{"compound": "triclinic Cd₂GeSiAsP₃", "space_group": "No. 1", "method": "PBEsol", "hole mass (harmonic mean over directions) [m_e]": 0.188, "shear modulus (Hill average) [GPa]": 36.33, "Young's modulus (Hill average) [GPa]": 93.66, "highest zone-centre vibration of the computed cell [cm⁻¹]": 456.5, "energy of mixing from Cd2GeSiP4 and Cd2GeSiAs4 in the I-4 structure [meV/atom]": 2.958, "Poisson's ratio (Hill average)": 0.289}
{"compound": "tetragonal ZrSrO₂Te", "space_group": "No. 99", "method": "WC", "remark": "doubtful", "hole mass (harmonic mean over directions) [m_e]": 0.788}
{"compound": "monoclinic Sb₂Se₃S", "space_group": "No. 8", "method": "LDA", "hole mass (harmonic mean over directions) [m_e]": 0.320}
{"compound": "orthorhombic AlGa₅P₄Sb₂", "space_group": "No. 25", "method": "LDA", "remark": "doubtful: the gap is so narrow that the bands may be inverted", "hole mass (harmonic mean over directions) [m_e]": 0.235}
{"compound": "rhombohedral Ta₂AgLiO₆", "space_group": "No. 146", "method": "r²SCAN+D3(BJ)-ATM", "remark": "doubtful", "hole mass (harmonic mean over directions) [m_e]": 1.869}
{"compound": "BeCd4SSe4", "space_group": "R3m", "method": "r2SCAN", "hole mass (harmonic mean over directions) [m_e]": 0.335}
{"compound": "tetragonal ZnHg₂MgSe₄", "space_group": "No. 111", "method": "PBEsol", "remark": "doubtful: the gap is so narrow that the bands may be inverted", "hole mass (harmonic mean over directions) [m_e]": 0.082}
{"compound": "monoclinic Ti₃Ba₂O₈", "space_group": "No. 12", "method": "r2SCAN", "hole mass (harmonic mean over directions) [m_e]": 1.958, "highest zone-centre vibration of the computed cell [cm⁻¹]": 692.2}
{"compound": "monoclinic Bi₄SSeTe₄", "space_group": "No. 6", "method": "r²SCAN+D3(BJ)", "hole mass (harmonic mean over directions) [m_e]": 0.399}
{"compound": "rhombohedral ZnLiSH", "space_group": "No. 166", "method": "r2SCAN", "hole mass (harmonic mean over directions) [m_e]": 0.632}
{"compound": "rhombohedral MgLiSeCl", "space_group": "No. 160", "method": "PBEsol", "remark": "doubtful", "hole mass (harmonic mean over directions) [m_e]": 0.608}
{"compound": "orthorhombic SnBa₂S₄", "space_group": "No. 40", "method": "PBEsol+D3", "hole mass (harmonic mean over directions) [m_e]": 0.801}
{"compound": "tetragonal ZnCaCl₄", "space_group": "No. 88", "method": "PBEsol", "remark": "doubtful", "hole mass (harmonic mean over directions) [m_e]": 1.528}
{"compound": "rhombohedral Al₅PAs₂Sb₂", "space_group": "No. 160", "method": "r2SCAN", "hole mass (harmonic mean over directions) [m_e]": 0.259}
{"compound": "tetragonal Zn₂HgCdTe₄", "space_group": "No. 115", "method": "M11-L", "hole mass (harmonic mean over directions) [m_e]": 0.322}
{"compound": "rhombohedral Sr₂BN₂I", "space_group": "No. 166", "method": "r2SCAN", "remark": "doubtful", "hole mass (harmonic mean over directions) [m_e]": 3.603}
{"compound": "tetragonal Al₄AsSb₃", "space_group": "No. 115", "method": "r2SCAN", "hole mass (harmonic mean over directions) [m_e]": 0.215}
{"compound": "tetragonal TlHCl", "space_group": "No. 139", "method": "PBEsol", "remark": "doubtful: two programs disagree under PBEsol", "hole mass (harmonic mean over directions) [m_e]": 0.803}
{"compound": "tetragonal Cd₄S₂SeTe", "space_group": "No. 82", "method": "LDA", "hole mass (harmonic mean over directions) [m_e]": 0.179, "shear modulus (Hill average) [GPa]": 17.00, "Young's modulus (Hill average) [GPa]": 46.40, "elastic constant C11 [GPa]": 70.32, "elastic constant C12 [GPa]": 50.09}
{"compound": "orthorhombic Au₂Cs₄SbP", "space_group": "No. 38", "method": "rMS-RPBEl", "hole mass (harmonic mean over directions) [m_e]": 1.081}
{"compound": "trigonal SnLaKF₆", "space_group": "No. 143", "method": "LDA", "hole mass (harmonic mean over directions) [m_e]": 2.384}
{"compound": "rhombohedral HgNa₂Rb₂As₂", "space_group": "No. 166", "method": "LDA", "remark": "doubtful", "hole mass (harmonic mean over directions) [m_e]": 1.181}
{"compound": "CaMgSe2", "space_group": "Cmcm", "method": "TM", "remark": "doubtful", "hole mass (harmonic mean over directions) [m_e]": 0.422}
{"compound": "rhombohedral TlBa₂KI₆", "space_group": "No. 146", "method": "PBEsol+D3", "hole mass (harmonic mean over directions) [m_e]": 4.393}